DFT results

[r2SCAN] Ti2Mn [I4/mmm]: site-resolved magnetic moment (Ti) = 0.59 μB, site-resolved magnetic moment (Mn) = -0.62 μB
[r2SCAN] Na2TiV2Se6 [P-1]: site-resolved magnetic moment (Ti) = 0.22 μB
[r2SCAN] Sc2Y2Si2O [I4/mmm, no. 139]: site-resolved magnetic moment (Y) = 0.17 μB, site-resolved magnetic moment (Sc) = 0.13 μB, site-resolved magnetic moment (Si) = -0.04 μB
[r2SCAN] Al2CuBa [R-3m, no. 166]: site-resolved magnetic moment (Ba) = 0.15 μB, site-resolved magnetic moment (Cu) = 0.03 μB, site-resolved magnetic moment (Al) = 0.05 μB
[r2SCAN+U] CoFe3(PO4)4 [Pm]: site-resolved magnetic moment (Co) = -2.99 μB
[r2SCAN+U] MoNa3F6 [P21/c, no. 14]: site-resolved magnetic moment (Mo) = 1.74 μB
[r2SCAN] ZrCo2Al5 [I4/mmm]: site-resolved magnetic moment (Co) = 0.28 μB
[r2SCAN] Cu3Ba2O4I2 [I4/mmm, no. 139]: site-resolved magnetic moment (O) = 0.07 μB